DFT results

When an In atom (neighbours O at 2.15, 2.16, 2.20, 2.21, 2.26 and 2.35 Å; nearest metal Zn at 3.16 Å; 5.27 Å from the defect) at an O vacancy (charge +1; the missing O was bonded to 2 In and 2 Zn; nearest metals Zn at 1.9 Å, In at 2.1 Å, In at 2.4 Å, Ga at 3.0 Å and Zn at 3.4 Å) in amorphous InGaZnO4 is calculated with HSE06 on r2SCAN geometries (remark: a learned potential made the glass; it may ionize in a larger cell; this form is never the stable one in HSE06), the s contribution to the local spin moment in the PAW sphere is 0.003 electrons, the p-orbital spin population in the atom's PAW sphere is 0.000 electrons and the l = 2 spin population in the atom's PAW augmentation sphere is 0.000 electrons.